Computed values

Sn2SiGeO8 [Immm, no. 71], neutral O vacancy (next to 1 Ge and 2 Sn), 24-atom cell, from the pure elements by DFT (PBE) (remark: doubtful) → defect formation energy 3.69 eV
Zn2SeTe [P3m1, no. 156], neutral Se antisite on the Zn site (next to 1 Se and 3 Te), 36-atom cell, from the pure elements by DFT (PBE) → defect formation energy 2.54 eV
WMoTe4 [Pm, no. 6], neutral W antisite on the Te site (site 6 of 8), 24-atom cell, from the pure elements by rVV10 → defect formation energy 3.77 eV
spinel iron chromium sulfide, neutral Fe vacancy, 28-atom cell, from the pure elements by MACE-MPA-0 (machine-learned potential) → defect formation energy 0.07 eV
ThAu2Al2 [P4/nmm, no. 129], neutral Au antisite on the Th site, 30-atom cell, from the pure elements by r²SCAN+D3(BJ)-ATM → defect formation energy 4.05 eV
Mo3ReTe8 [Pmm2, no. 25], neutral Mo vacancy (site 3 of 3), 24-atom cell, from the pure elements by r²SCAN+rVV10 → defect formation energy 3.21 eV
In2GaAlP4 [I-4], neutral Al vacancy, 32-atom cell, from the pure elements by MACE-MPA-0+D3(BJ) (machine-learned potential) → defect formation energy 3.47 eV
WMoAl10 [P312, no. 149], neutral Al vacancy (site 5 of 5), 36-atom cell, from the pure elements by PET-MAD-S 1.6 (machine-learned potential) → defect formation energy 1.78 eV
Sr3CuFe2O6 [P4/mmm], neutral O interstitial, 48-atom cell, from the pure elements by DFT (r2SCAN) (remark: doubtful: it includes the strain energy of another functional's geometry) → defect formation energy -2.81 eV
Mo4Se7Te [P3m1, no. 156], neutral Te antisite on the Mo site (site 4 of 4), 48-atom cell, from the pure elements by DFT (PBEsol) (remark: doubtful: it includes the strain energy of another functional's geometry) → defect formation energy 5.19 eV
Al6P5N [P31m, no. 157], neutral Al vacancy (site 1 of 3), 36-atom cell, from the pure elements by rSCAN (remark: doubtful: it includes the strain energy of another functional's geometry) → defect formation energy 5.53 eV
CrB-type nickel monoboride, neutral Ni vacancy, 24-atom cell, B-rich by DFT (PBEsol) → defect formation energy 1.30 eV
GeSiO4 [Cmmm], neutral Ge-on-Si antisite, 24-atom cell, from the pure elements by r²SCAN+rVV10 → defect formation energy 3.24 eV
BaSrNiAsO6 [F-43m], neutral Ba vacancy, 40-atom cell, from the pure elements by DFT (PBE) (remark: doubtful: it includes the strain energy of another functional's geometry) → defect formation energy 7.96 eV
Cu2AlGaS4 [P-3m1, no. 164], neutral Al vacancy, 32-atom cell, from the pure elements by AM05 (remark: doubtful: it includes the strain energy of another functional's geometry) → defect formation energy 5.24 eV
TiTaNbN3 [Pmm2], neutral Ta-on-Ti antisite, 24-atom cell, from the pure elements by revPBE (remark: doubtful: it includes the strain energy of another functional's geometry) → defect formation energy 0.62 eV
hcp Al [P63/mmc], neutral Al vacancy, 48-atom cell, from the pure elements by DFT (r2SCAN) (remark: doubtful: it includes the strain energy of another functional's geometry) → defect formation energy 0.59 eV; vs observed: Al (Fm-3m): vacancy formation energy 0.65 eV (mono-vacancy, from two-vacancy-type analysis of diffusion and concentration data)
Li2GaAlTe4 [I-4], neutral Li-on-Ga antisite, 32-atom cell, from the pure elements by DFT (PBE) → defect formation energy 1.32 eV
MgZnO2 [P3m1, no. 156], neutral O self-interstitial, 36-atom cell, from the pure elements by MACE-MPA-0 (machine-learned potential) → defect formation energy 1.41 eV
WNbSe2Te2 [P3m1], neutral Te vacancy (next to 3 Nb), 24-atom cell, from the pure elements by PBE+D3(BJ) → defect formation energy 1.98 eV
TaNbC [P3m1, no. 156], neutral Ta vacancy, 27-atom cell, from the pure elements by DFT (r2SCAN) → defect formation energy 5.08 eV
Mo4S5Se3 [P3m1], neutral Mo vacancy (site 2 of 4), 36-atom cell, from the pure elements by DFT (LDA) (remark: doubtful: it includes the strain energy of another functional's geometry) → defect formation energy 5.33 eV
triclinic ruthenium tetraphosphide, neutral Ru vacancy (site 1 of 2), 30-atom cell, P-rich by DFT (PBE) → defect formation energy 1.95 eV
WMoS4 [P-6m2], neutral S vacancy (next to 3 Mo), 24-atom cell, from the pure elements by PET-OMAD-S+D3(BJ) (machine-learned potential) → defect formation energy 3.48 eV